Calculated properties

Calculations on the gas-phase dissociative electron attachment e⁻ + HfCpCl2 → HfCl2 + Cp⁻ with r2SCAN-D4//ωB97X-D3(BJ) (remark: not checked against measurements) yield a thermochemical threshold at 0 K of 3.00 eV. Calculations on the gas-phase dissociative ionization e⁻ + AlMe2(NH3) → AlMe2 + NH3⁺ + 2 e⁻ with r2SCAN-D4//ωB97X-D3(BJ) (remark: not checked against measurements) yield a thermochemical threshold at 0 K of 10.82 eV. With r2SCAN-D4//ωB97X-D3(BJ), we obtain for the gas-phase dissociative electron attachment e⁻ + Ga(NEt2)3 → Ga(NEt2)2 + NEt2⁻ (remark: not checked against measurements) a thermochemical threshold at 0 K of 2.21 eV. Calculations on dissociative electron attachment to gas-phase SeF producing Se⁻ and F with PBE0-D3(BJ)//ωB97X-D3(BJ) (remark: not checked against measurements) yield a thermochemical threshold at 0 K of 1.39 eV. Calculations on O⁻ production by DEA to gas-phase CCl3O with CCl3 as the neutral fragment (parent molecule: trichloromethoxy radical) with CCSD(T)//ωB97X-D3(BJ) (remark: not checked against measurements) yield a thermochemical threshold at 0 K of 2.19 eV. Calculations on the electron-induced dipolar dissociation of gaseous POCl3 into Cl⁻ and POCl2⁺ with ωB97M-V//ωB97X-D3(BJ) (remark: not checked against measurements) yield a thermochemical threshold at 0 K of 8.95 eV. Calculations on the electron-induced dipolar dissociation of gaseous MoBr2(CO) into Br⁻ and MoBr(CO)⁺ with CCSD(T)//ωB97X-D3(BJ) (remark: not checked against measurements) yield a thermochemical threshold at 0 K of 7.66 eV. Calculations on the F-loss channel forming Zn(NH2)⁻ in DEA to gaseous ZnF(NH2) with ωB97M-V//ωB97X-D3(BJ) (remark: not checked against measurements) yield a thermochemical threshold at 0 K of 4.19 eV. Calculations on the gas-phase dissociative electron attachment e⁻ + BH(OMe)2 → BH(OMe)⁻ + OCH3 with PBE0-D3(BJ)//ωB97X-D3(BJ) (remark: not checked against measurements) yield a thermochemical threshold at 0 K of 5.59 eV. With ωB97M-V//ωB97X-D3(BJ), we obtain for the gas-phase ion-pair formation e⁻ + Ge(OH)3 → Ge(OH)2⁺ + OH⁻ + e⁻ (remark: not checked against measurements) a thermochemical threshold at 0 K of 10.00 eV. With r2SCAN-D4//ωB97X-D3(BJ), we obtain for the process e⁻ + CH2FCN → CH2FC⁻ + N (DEA, gas phase, product anion as loosely associated fragments) (parent molecule: fluoroacetonitrile) (remark: not checked against measurements) a thermochemical threshold at 0 K of 4.27 eV. With CCSD(T)//ωB97X-D3(BJ), we obtain for the gas-phase dissociative electron attachment e⁻ + Au(PF3) → Au + PF3⁻ (remark: not checked against measurements) a thermochemical threshold at 0 K of 1.20 eV. Calculations on F⁻ production by DEA to gas-phase TaF5(C2H4) with TaF4(C2H4) as the neutral fragment with r2SCAN-D4//ωB97X-D3(BJ) (remark: not checked against measurements) yield a thermochemical threshold at 0 K of 2.30 eV. Calculations on the gas-phase ion-pair formation e⁻ + PMe2(iPr) → PMe(iPr)⁺ + CH3⁻ + e⁻ with r2SCAN-D4//ωB97X-D3(BJ) (remark: not checked against measurements) yield a thermochemical threshold at 0 K of 10.37 eV. Calculations on the electron-induced dipolar dissociation of gaseous Ta(SiH3)F4 into F⁻ and Ta(SiH3)F3⁺ with ωB97M-V//ωB97X-D3(BJ) (remark: not checked against measurements) yield a thermochemical threshold at 0 K of 9.88 eV. With ωB97M-V//ωB97X-D3(BJ), we obtain for the gas-phase DEA pathway of TaCl(NH2) with TaCl⁻ as the ionic fragment and NH2 as the neutral fragment (remark: not checked against measurements; a ground state's spin is unsure; spin-contaminated) a thermochemical threshold at 0 K of 3.47 eV. With r2SCAN-D4//ωB97X-D3(BJ), we obtain for the gas-phase dissociative electron attachment e⁻ + Si(OH)2(OEt) → Si(OH)(OEt) + OH⁻ (remark: not checked against measurements) a thermochemical threshold at 0 K of 1.96 eV. With r2SCAN-D4//ωB97X-D3(BJ), we obtain for the gas-phase ion-pair formation e⁻ + HfF3(NMe2) → HfF2(NMe2)⁺ + F⁻ + e⁻ (remark: not checked against measurements) a thermochemical threshold at 0 K of 10.40 eV. With r2SCAN-D4//ωB97X-D3(BJ), we obtain for the gas-phase dissociative electron attachment e⁻ + WO2(OMe) → WO(OMe)⁻ + O (remark: not checked against measurements; a ground state's spin is unsure) a thermochemical threshold at 0 K of 6.37 eV. With r2SCAN-D4//ωB97X-D3(BJ), we obtain for the gas-phase dissociative ionization e⁻ + GeMeCl3 → GeMeCl2 + Cl⁺ + 2 e⁻ (remark: not checked against measurements) a thermochemical threshold at 0 K of 16.97 eV. With ωB97M-V//ωB97X-D3(BJ), we obtain for the gas-phase ion-pair formation e⁻ + Ni(NMe2) → Ni⁺ + NMe2⁻ + e⁻ (remark: not checked against measurements; the double hybrid and the other functionals disagree) a thermochemical threshold at 0 K of 9.28 eV. Calculations on the H-loss channel forming AlH(SiH3)⁻ in DEA to gaseous AlH2(SiH3) with CCSD(T)//ωB97X-D3(BJ) (remark: not checked against measurements) yield a thermochemical threshold at 0 K of 1.97 eV. Calculations on the gas-phase dissociative ionization e⁻ + Te(NMe2) → Te + NMe2⁺ + 2 e⁻ with r2SCAN-D4//ωB97X-D3(BJ) (remark: not checked against measurements; a ground state's spin is unsure; the ion is taken intact, though it has a lower isomer) yield a thermochemical threshold at 0 K of 10.40 eV. Calculations on F⁻ production by DEA to gas-phase SF4Cl with SF3Cl as the neutral fragment with PBE0-D3(BJ)//ωB97X-D3(BJ) (remark: not checked against measurements) yield a thermochemical threshold at 0 K of -1.26 eV. Calculations on the gas-phase dissociative electron attachment e⁻ + SnH(OMe)2 → SnH(OMe) + OCH3⁻ with ωB97M-V//ωB97X-D3(BJ) (remark: not checked against measurements) yield a thermochemical threshold at 0 K of 0.24 eV. Calculations on the gas-phase DEA pathway of Ir(SiH3)(CO)2 with Ir(CO)2⁻ as the ionic fragment and SiH3 as the neutral fragment with r2SCAN-D4//ωB97X-D3(BJ) (remark: not checked against measurements) yield a thermochemical threshold at 0 K of 0.61 eV. With PBE0-D3(BJ)//ωB97X-D3(BJ), we obtain for the gas-phase dissociative ionization e⁻ + BBr3(SMe2) → BBr3 + Me2S⁺ + 2 e⁻ (remark: not checked against measurements) a thermochemical threshold at 0 K of 9.36 eV. Calculations on the gas-phase dissociative ionization e⁻ + GeH2(NMe2) → GeH2⁺ (as loosely held pieces) + NMe2 + 2 e⁻ with ωB97M-V//ωB97X-D3(BJ) (remark: not checked against measurements) yield a thermochemical threshold at 0 K of 10.74 eV. With B2GP-PLYP-D3(BJ)//ωB97X-D3(BJ), we obtain for the gas-phase ion-pair formation e⁻ + SiH2(NMe2)2 → SiH(NMe2)2⁺ + H⁻ + e⁻ (remark: not checked against measurements) a thermochemical threshold at 0 K of 8.66 eV. Calculations on the gas-phase electron-impact dissociative ionization e + MoCl4(NH2) → MoCl4⁺ + NH2 + 2e with PBE0-D3(BJ)//ωB97X-D3(BJ) (remark: not checked against measurements) yield a thermochemical threshold at 0 K of 10.91 eV. Calculations on the gas-phase dissociative electron attachment e⁻ + InEt(hmds) → InEt + hmds⁻ (hmds: bis(trimethylsilyl)amido) with r2SCAN-D4//ωB97X-D3(BJ) (remark: not checked against measurements) yield a thermochemical threshold at 0 K of -0.32 eV. With B2GP-PLYP-D3(BJ)//ωB97X-D3(BJ), we obtain for the gas-phase dissociative ionization e⁻ + MoOF3 → MoOF2⁺ + F + 2 e⁻ (remark: not checked against measurements) a thermochemical threshold at 0 K of 14.09 eV.